First-principles data

MACE-MPA-0 (machine-learned potential) predicts that an isolated sheet of SnPtSe3S has an E_mix (reference: SnPtSe4 and SnPtS4 sheets of the same type) of -6.012 meV per atom.

r2SCAN predicts that an isolated sheet of SnPtSe2S2 has an E_mix (reference: SnPtSe4 and SnPtS4 sheets of the same type) of -11.12 meV per atom.